Compound, Symmetry, Method, Remark, Result
InAlNbTe₅, "P1, No. 1", r2SCAN+rVV10, the magnetic order is undecided, largest atomic moment 0.69 μB; magnetisation 0.04 T; size of the spin polarisation at Fermi level 10 %; lead of parallel spins over the best other order 0.0 meV per magnetic atom
Y₂CuFeO₅, "Pnma, No. 62", r2SCAN+U, -, largest atomic moment 3.86 μB; magnetisation 0.00 T; lead of parallel spins over the best other order -135 meV per magnetic atom